Computed values

MoSeS, sheet by WC (remark: doubtful: it includes the strain energy of another functional's geometry) => energy of mixing from MoS2 and MoSe2 as such sheets -1.350 meV/atom